First-principles data

formula & space group & theory & resistivity–mean free path product along the worst axis [×10⁻¹⁶ Ω m²] \\
\hline
PdNb$_4$S$_8$ & P6$_3$/mmc & DFT-r2SCAN & 28.8 \\
Mg$_2$In$_3$Sn$_4$ & C2/m & DFT-r2SCAN & 32.0 \\